Computed values

crystal  symmetry  system  theory  remark  result
Si vacancy in freestanding monolayer WSi$_2$N$_4$  -  -  r2SCAN+rVV10  a further charge may be stable  equilibrium charge state at midgap -2 e
MoSi$_2$ (C11b), (103)[010] symmetric tilt GB, P on Mo site  -  on the Mo site under the strongest compression, 1 solute/0.99 nm²  r2SCAN meta-GGA  not checked against measurements  E$_{seg}$ vs. substitutional solute in bulk MoSi$_2$ (E$_{seg}$ < 0: segregation favored) -0.87 eV
gas-phase Re(O)H fragmenting into ReH and atomic oxygen  -  -  r2SCAN-D4//ωB97X-D3(BJ)  not checked against measurements; includes a large, rough spin-orbit shift; a ground state's spin is unsure  energy required to break the bond at T = 0 K 6.85 eV
shorted ferroelectric capacitor of (001)-oriented Hf$_{0.5}$Zr$_{0.5}$O$_2$ (space group Pca2_1) with VO$_2$-terminated SrVO$_3$(001) electrodes  -  8 cation planes thick, ordered alloy, cubic perovskite SrVO3 strained to fit the film, abrupt single-domain model, polarization counted from cubic fluorite, at the interface that the polarization points away from  r2SCAN+rVV10  not checked against measurements; the electrode is strained by up to 6.8%; an electrode reconstructed  interlayer spacing between the last cation layer of the film and the first electrode layer 2.62 Å; out-of-plane buckling of the electrode's atomic layer adjacent to the film 0.96 Å; Bader charge summed over the near half of the electrode, per interface area 0.27 e/nm²; mean QTAIM charge of the outermost O atoms in the film -1.14 e; maximum height of the film's O atoms above its outermost cation plane 1.03 Å
substitutional Al on the Ga site at the 180° domain wall lying in the (10$\bar{1}$0) plane of wurtzite GaN  -  IDB* boundary (zigzag), defect carrying charge 0, sheet density of one defect per 99 Å², wall translated with a flat profile  HSE06 on r2SCAN+rVV10 geometries  not checked against measurements  energy barrier for the domain wall to step through the defect in the easier direction 3.497 eV; activation energy of the single wall step that crosses the defect, taken in the harder direction 3.513 eV; E$_a$ for domain-wall motion past the defect (overall, easy direction) 3.497 eV; largest overall uphill energy for the domain wall to get past the defect, harder of the two directions 3.513 eV; energy barrier for moving the defect-free domain wall over the same wall area 3.425 eV
surface reaction C$_2$H$_4$_ads → CH$_2$CH_ads + H_ads on CoSi$_2$(110), Co/Si termination  -  -  harmonic transition-state theory on r2SCAN+rVV10//rev-vdW-DF2  the same calculation in rev-vdW-DF2 missed its lab check on barriers  log10(k$_f$/s⁻¹) at 200 °C 4.6; log10(k$_f$/s⁻¹) at 300 °C 6.0; log10(k$_f$/s⁻¹) at 400 °C 7.0; log10(k$_{rev}$/s⁻¹) at 300 °C, per site at unit coverages 6.7; log10 of the reaction probability per gas-surface collision at 300 °C 0.0
AlNi  Pm$\bar{3}$m, No. 221  isolated 1.29 nm thick (100) slab, 9-layer slab, Al-terminated on both sides  RPBE on rescaled r2SCAN geometries  not checked against measurements  per-atom excess energy E$_{exc}$ vs. bulk (0 K, extra atoms vs. Al metal) 0.151 eV atom⁻¹; surface energy per nominal area at 0 K (excess atoms referenced to Al metal) 1.28 J/m²
gaseous SiCl3I  -  name: trichloroiodosilane  binary-encounter-Bethe (BEB) theory on Hartree-Fock orbitals with an ωB97M-V threshold  not checked against measurements  12 eV total electron ionisation (EI) cross-section 0.736 Å²; 15 eV total electron ionisation (EI) cross-section 2.61 Å²; 20 eV total electron ionisation (EI) cross-section 6.71 Å²; 30 eV total electron ionisation (EI) cross-section 12.0 Å²; 50 eV total electron ionisation (EI) cross-section 15.8 Å²; 70 eV total electron ionisation (EI) cross-section 16.3 Å²
phosphorus solute at the Σ3[1$\bar{1}$0](112) symmetrical tilt grain boundary in body-centered cubic molybdenum  -  most energetically favourable interstice, solute density of one atom per 0.73 nm²  r2SCAN meta-GGA  this method missed its lab check  solute binding energy relative to a substitutional site in bulk Mo, negative if bound 1.44 eV
splitting of surface-bound SiH$_2$CH$_3$ into surface-bound CH$_3$ and SiH$_2$ on the Si-terminated (210) face of TiSi (b shortest, a longest)  -  -  rev-vdW-DF2  not checked against measurements  energy change of the surface reaction, each species adsorbed on its own 0.59 eV
gas-phase reaction GaBr3(PH3) → GaBr3 + PH3  -  -  a collision-limit estimate on r2SCAN-D4//PBE0-D3(BJ)  not checked against measurements  upper bound on log10(k∞/s⁻¹) at 200 °C 10.1; upper bound on log10(k∞/s⁻¹) at 300 °C 11.4; upper bound on log10(k∞/s⁻¹) at 400 °C 12.2
alpha-quartz SiO2  P3221  Ge on Si's site next to a vacancy of O, charge -1, spin 1/2, about C1 symmetry, nucleus: O with 1 Si at 1.57 Å and 1 Ge at 1.87 Å, 1.87 Å from the atom with the most spin  HSE06 hybrid DFT  a lower, rearranged state exists  ¹⁷O Fermi contact term -149 MHz; A$_{dip}$(¹⁷O) (A∥ = A$_{iso}$ + 2A_dip) -13.3 MHz; ¹⁷O quadrupole coupling constant -5.08 MHz; electric field gradient asymmetry parameter 0.36; spin-up minus spin-down electron count in the atom's Voronoi cell 0.097 electrons; PAW-sphere s spin population of the atom 0.016 electrons